CH₂NHC adsorbed on Ni-terminated δ-Ni₂Si(100) (axes b < a < c) by rev-vdW-DF2 → shortest bond from adsorbate C to surface Ni 1.89 Å, shortest bond from adsorbate C to surface Si 1.97 Å, shortest bond from adsorbate N to surface Ni 1.99 Å, longest C-N bond length within the adsorbate 1.49 Å, N-H bond length within the adsorbate 1.02 Å, C-H bond length within the adsorbate 1.10 Å
CH₃N(CH)CH₂(ads) on Ni(111) by rev-vdW-DF2 → shortest bond from adsorbate C to surface Ni 1.88 Å, shortest bond from adsorbate N to surface Ni 2.02 Å, longest C-N bond length within the adsorbate 1.47 Å
CO on the bare NiAl(110) surface, intact molecule, surface coverage 1.08 nm^-2 by vdW-DF2 → shortest bond from adsorbate C to surface Ni 1.81 Å